First-principles data

compound	space group	case	functional	remark	result
Ta6CrRu	I4/mmm	(100) surface, 11.2 Å film	HSE06 hybrid DFT	-	work function φ 4.73 eV
Ti6N5	C2/m	(110) surface, 4.3 Å film	PET-MAD-S 1.6 (machine-learned potential)	-	surface energy σ 2.88 J/m²
Cu$_2$HgSiSe$_2$Te$_2$	Fmm2	V$_{Si}^{×}$, 32-atom cell, from the pure elements	r2SCAN+D3(BJ)-ATM	doubtful: it includes the strain energy of another functional's geometry	defect formation energy 2.01 eV
La$_5$Ti$_2$O$_{12}$	C2/m	-	DFT (PBEsol)	-	density of states within about 0.4 eV of the Fermi energy 0.748 states/eV per atom